DFT results

Formula & Space group & Case & Theory & Remark & Enthalpy of formation [eV atom⁻¹] & observed \\
\hline
RuCu2Al & Fm-3m & - & PW91 & - & -0.02 & - \\
Cu$_{2}$AlInTe$_{4}$ & I$\bar{4}$ & - & DFT-LDA & - & -0.25 & - \\
RhCu & Pmmn & - & r²SCAN & - & 0.06 & - \\
chalcopyrite GaAlAs$_{2}$ & I$\bar{4}$2d & - & PET-OMAD-S (machine-learned potential) & - & -0.37 & - \\
ScInN$_{2}$ & R$\bar{3}$m & - & r²SCAN & - & -1.06 & - \\
Zn$_{2}$AuGe & F$\bar{4}$3m & - & PET-OMat-S (machine-learned potential) & - & 0.08 & - \\
Li$_{2}$AlZn & F$\bar{4}$3m & 1 + 1 superlattice & PBE+D4 & - & -0.20 & - \\
shandite Rh$_{3}$Sn$_{2}$S$_{2}$ & R$\bar{3}$m & - & MACE-MPA-0 (machine-learned potential) & - & -0.51 & - \\
ZrTaC$_{2}$ & P$\bar{6}$m2 & - & GGA-PBEsol & - & -0.70 & - \\
AlBPSb & P3m1 & - & PET-MAD-S 1.6 (machine-learned potential) & - & -0.15 & - \\
CaZn$_{2}$Sb$_{2}$ & P$\bar{3}$m1 & - & GGA-PBEsol & - & -0.44 & - \\
BaIn$_{4}$ & I4/mmm & - & MACE-MPA-0 (machine-learned potential) & - & -0.37 & - \\
Ir$_{2}$CS & P6$_{3}$/mmc & - & GGA-PBEsol & - & 0.70 & - \\
TaTi$_{3}$C$_{4}$ & Pm$\bar{3}$m & - & SCAN & doubtful: it includes the strain energy of another functional's geometry & -0.98 & - \\
MoTaCN & P3m1 & - & GGA-PBEsol & - & -0.60 & - \\
MoPt$_{2}$ & Immm & - & PET-OMat-S (machine-learned potential) & - & -0.38 & - \\
BaCu$_{2}$S$_{2}$ & I4/mmm & - & GGA-PBEsol & - & -1.00 & - \\
TiW$_{2}$N$_{3}$ & P$\bar{6}$m2 & - & MACE-MPA-0 (machine-learned potential) & - & -0.70 & - \\
HfOs & Pm-3m & - & revTPSS & - & -0.70 & formation enthalpy = -93.4 kJ/mol \\
K2CaC2O6 & R-3m & - & r²SCAN+D3(BJ) & doubtful: it includes the strain energy of another functional's geometry & -2.22 & - \\
Al$_{3}$Pb & Pm$\bar{3}$m & - & PET-OMAD-S (machine-learned potential) & - & 0.28 & - \\
TaVN$_{2}$ & P$\bar{6}$m2 & - & r²SCAN+rVV10 & doubtful: it includes the strain energy of another functional's geometry & -1.38 & - \\
Sb2Al2P3As & P3m1 & - & GGA-PBEsol & - & -0.01 & - \\
LiNiBC & P4/nmm & - & GGA-PBEsol & - & 0.53 & - \\